Simulation summary

Zn12Ba in I4/mmm; r²SCAN; enthalpy of formation -0.11 eV per atom
Mo5W7 in Cmmm; r²SCAN; atomic volume 15.8 Å^3/atom
Al4NiZnO8 in F-43m; r²SCAN (remark: the magnetic order is undecided); net magnetization 0.14 Bohr magnetons per atom
Mg2K3F7 in I4/mmm, (001) surface plane; r2SCAN+rVV10; electron affinity Eea calculated with a semilocal XC functional -0.74 eV; ionisation energy I at the semilocal level 6.93 eV
LaTaON2 in Fmmm; a learned potential, harmonic, on a structure that the potential relaxed and DFT didn't; lowest Γ-point optical phonon frequency from a machine-learned potential (negative if imaginary) -213 1/cm; maximum phonon frequency at Γ from a machine-learned interatomic potential (no NAC) 917 1/cm; minimum phonon frequency over cell-doubling q-points with a machine-learned interatomic potential (negative values denote imaginary frequencies) -142 1/cm; largest imaginary phonon frequency from a machine-learning potential (given as negative, 0 if none) -213 1/cm; highest phonon frequency from a machine-learned interatomic potential 917 1/cm
Li2SbF5 in Cm; r²SCAN; net magnetization 0.00 Bohr magnetons per atom
Al2TaHf3C2 in P3m1; r2SCAN+rVV10; net magnetization 0.00 Bohr magnetons per atom
Zn2MgS3 in Fdd2, (100) surface plane; r²SCAN; surface energy γ 0.58 J/m²
Rh3Mg2As3 in Immm; r²SCAN; enthalpy of formation -0.47 eV per atom
SrSn3Te4 in R-3m; HSE; computed smallest direct gap 0.77 eV
Al3GaLa in I4mm; r²SCAN; enthalpy of formation -0.47 eV per atom
LaRbI4 in C2/c; r2SCAN+rVV10; net magnetization 0.00 Bohr magnetons per atom
InAu3Mg2Ac3 in Amm2; r²SCAN; enthalpy of formation -0.75 eV per atom
IrY3O6 in R-3, Cr_Y; the study of a defect (r2SCAN, against HSE06's band edges); E_form (mid-gap Fermi level, growth conditions favoring the defect) 1.43 eV
Au5Ca4Ge3 in Cm; r²SCAN; atomic volume 21.4 Å^3/atom
TaZr3C2N2 in R-3m; r²SCAN; mass per unit volume 8.74 g/cm³; energy above the convex hull of competing phases -3 meV/atom; E_coh per atom 7.66 eV per atom; density of states at the Fermi energy 0.29 per eV per atom
Zn3Mo2O9 in P21/m, (101) surface; band alignment (HSE06, as a correction to r2SCAN) (remark: about 1.2 eV more on a face of like energy); HSE06 hole injection barrier from cubic SiC 1.49 eV
Zr3HfBN3 in Pm-3m, (100) surface plane; BEEF-vdW, on RPBE's structures; H adsorption energy (BEEF-vdW) -0.28 eV; OH adsorption energy (BEEF-vdW) -1.51 eV; hydrogen adsorption energy minus OH adsorption energy calculated with the BEEF-vdW functional 1.24 eV
spinel In2ZnO4; r²SCAN; G 64 GPa; modulus of elasticity 170 GPa
SiSe in Pnma; G₀W₀@r2SCAN (with r2SCAN's spin-orbit coupling added); computed direct bandgap Eg,dir (G0W0 with SOC) 0.84 eV; lowest direct bandgap relative to the fundamental bandgap (one-shot GW with spin-orbit interaction) 0.27 eV
Ba8Nb15SbO48 in Cm; r2SCANh; computed electronic band gap Eg with SOC included 3.57 eV; mass per unit volume 5.61 g/cm³; energy above the convex hull of competing phases 26 meV/atom
calcite-type GaBO3, (10-14) surface plane, slab: large; the study of adsorption in HSE06+D4 (starting from r2SCAN's structures); E_ads of NH3 (HSE06+D4) -1.59 eV; ΔEad(H2O) − ΔEad(NH3) from D4-corrected HSE06 0.35 eV
MnNaCl4 in C2/c, (10-1) surface plane; r2SCAN+rVV10; surface energy γ 0.10 J/m²
Pb3Th in Pm-3m; r²SCAN; mass per unit volume 12.08 g/cm³; energy above the convex hull of competing phases 2 meV/atom; E_coh per atom 3.91 eV per atom; density of states at the Fermi energy 0.76 per eV per atom [measured: density 12.38 g/cm³ (L12, 298 K, X-ray powder diffraction)]